Calculated properties

1. Mg2CdSe3 (Cc, #9): hybrid DFT (HSE06) unit-cell parameter a 7.365 Å, b 12.76 Å, lattice constant c 7.372 Å, crystal density 4.049 g/cm3, mean nearest-neighbor separation 2.589 Å, angle β between the conventional lattice vectors a and c 109.5 deg
2. BaCuBiAs (P4/nmm, #129): SevenNet-0 (machine-learned potential) Voigt–Reuss–Hill shear modulus 13.61 GPa, Young's modulus (Voigt–Reuss–Hill average) 35.59 GPa, elastic stiffness coefficient c11 64.58 GPa, elastic stiffness coefficient c12 27.75 GPa, elastic stiffness coefficient c13 16.50 GPa, elastic stiffness coefficient c33 39.61 GPa
3. NbRu4CuAl4 (Amm2, #38): MACE-MPA-0 (machine-learned potential) ΔE_f -0.57 eV/atom
4. InGa7P7As (Cm, #8): hybrid DFT (HSE06) theoretical largest energy gap near the Fermi level 2.145 eV, theoretical HOMO-LUMO energy gap ΔE_HL 2.145 eV